First-principles data

1. hexagonal antiperovskite BiBa3N: r²SCAN average volume per atom 34.4 Å^3/atom
2. Ga2MoO6 (P42/mnm): G0W0@r2SCAN (with r2SCAN's spin-orbit coupling added) computed G0W0+SOC direct band gap 2.03 eV, computed difference between the direct and fundamental band gaps (G0W0+SOC) 0.00 eV